DFT results

## Ca2GaSnN3 in P21/c
r²SCAN results
E<sub>f</sub>: -0.7 eV atom⁻¹

## SrMnGe in P4/mmm
r²SCAN results
E<sub>f</sub>: -0.5 eV atom⁻¹